gaseous CoI(CO)2⁻, doublet, anion of: dicarbonyliodocobalt by ωB97X-D3(BJ) -> Hirshfeld charge on the Co atom -0.14 e, Hirshfeld charge on the I atom -0.45 e, Hirshfeld charge on each carbonyl ligand -0.21 e, Hirshfeld spin population on the Co atom 1.16, Hirshfeld spin population on the I atom 0.08, Hirshfeld spin population on each carbonyl ligand -0.12
gaseous Co(SiCl3)(CO)⁻, doublet, anion of: carbonyl(trichlorosilyl)cobalt by ωB97X-D3(BJ) -> Hirshfeld charge on the Co atom -0.15 e, Hirshfeld charge on the trichlorosilyl ligand -0.57 e, Hirshfeld charge on the carbonyl ligand -0.27 e, Hirshfeld spin population on the Co atom 1.24, Hirshfeld spin population on the trichlorosilyl ligand 0.00, Hirshfeld spin population on the carbonyl ligand -0.24
gaseous Co(CO)3(NO)⁻, doublet, anion of: tricarbonyl(nitrosyl)cobalt by ωB97X-D3(BJ) -> Hirshfeld charge on the Co atom -0.14 e, least positive Hirshfeld charge on one carbonyl ligand -0.20 e, most positive Hirshfeld charge on one carbonyl ligand -0.18 e, Hirshfeld charge on the nitrosyl ligand -0.30 e, Hirshfeld spin population on the Co atom -0.41, lowest Hirshfeld spin population on one carbonyl ligand 0.04
gaseous CoMe, name: methylcobalt by ωB97X-D3(BJ) -> Hirshfeld charge on the Co atom 0.18 e, Hirshfeld charge on the methyl ligand -0.18 e, Hirshfeld spin population on the Co atom 1.99, Hirshfeld spin population on the methyl ligand 0.01
gaseous CoCl2(SMe2)⁻, triplet, anion of: dichloro(dimethyl sulfide)cobalt by ωB97X-D3(BJ) -> Hirshfeld charge on the Co atom -0.09 e, Hirshfeld charge on each Cl atom -0.47 e, Hirshfeld charge on the dimethyl sulfide ligand 0.03 e, Hirshfeld spin population on the Co atom 1.90, Hirshfeld spin population on each Cl atom 0.04, Hirshfeld spin population on the dimethyl sulfide ligand 0.01